Simulation summary

* Al(CH3CH(CH2)CH3)* + H* → Al* + CH3CH(CH3)CH3* on Al/Rh-terminated RhAl(110): optB88-vdW//rev-vdW-DF2 (remark: the same calculation in rev-vdW-DF2 missed its lab check) transition-state energy relative to the separately adsorbed reactants 1.75 eV
* elementary step HI* + O* → OH* + I* on Al3Sc(111) with mixed Al/Sc termination: r2SCAN+rVV10//rev-vdW-DF2 (remark: the same calculation in rev-vdW-DF2 missed its lab check) transition-state energy relative to the separately adsorbed reactants 0.15 eV
* step in which surface-bound cyclopentadienyl reacts with one O adatom to leave the CCHCHCHCH ring and OH bound to Ru(10-15): optB88-vdW//rev-vdW-DF2 (remark: the same calculation in rev-vdW-DF2 missed its lab check) transition-state energy relative to the separately adsorbed reactants 1.61 eV
* reaction of adsorbed AlI with adsorbed H to give adsorbed Al and adsorbed HI on the Al/Ir-terminated (110) surface of IrAl: optB88-vdW//rev-vdW-DF2 (remark: the same calculation in rev-vdW-DF2 missed its lab check; probably too high; only an estimate, as no saddle converged) transition-state energy relative to the separately adsorbed reactants 2.51 eV